Simulation summary

r²SCAN gives Sr₄AgZn₃ (Pmm2) a Sr-4d N(EF) per eV per Sr atom of 0.89, an Ag-4d N(EF) per eV per Ag atom of 0.027 and a Zn-3d N(EF) per eV per Zn atom of 0.005.
r²SCAN gives Zn7Ga6 (R-3m) a Zn-3d N(EF) per eV per Zn atom of 0.011, a Ga-4s N(EF) per eV per Ga atom of 0.12 and a Ga-4p N(EF) per eV per Ga atom of 0.33.